First-principles data

## LiSb3O4Br2 [Amm2]
DFT-HSE06 results
calculated band gap: 2.6 eV

## ordered HgS0.25Se0.25Te0.5 [Fmm2]
DFT-r2SCAN results
calculated band gap: 0.0 eV

## ordered Ga0.25In0.25Al0.5N [C2/m], -1.5% [001] uniaxial strain
mBEEF results
calculated band gap: 2.7 eV

## C2H6N10O2 [P-1], at 4 GPa
HSE06+D3(BJ) results
calculated band gap: 4.3 eV